Calculated properties

crystal; symmetry; method; average volume per atom [Å3/atom]
FeGeS; P21/c; r2SCAN; 14
barium thorium tungsten nitride (BaThWN4); P21/m; r2SCAN; 19
potassium sodium bromide (KNa5Br6); C2/m; r2SCAN+rVV10; 27
C22H14Cl2F4N6O2Zn; C2; r2SCAN+rVV10; 11
AmPN3; C2221; r2SCAN; 13
silver gold antimonide (Ag2AuSb); P4/mmm; r2SCAN; 19
TlAg3VSe4; P-43m; r2SCAN+rVV10; 28
intermetallic ScMg2Ni; Cmcm; r2SCAN; 19
cesium rubidium calcium bromide (CsRb2CaBr5); Immm; r2SCAN+rVV10; 40
C10H10MnN8O6; P-1; r2SCAN+rVV10; 10
ZrAg3; Pmmn; r2SCAN; 18
titanium iridium nitride (Ti3IrN); Pm-3m; r2SCAN; 13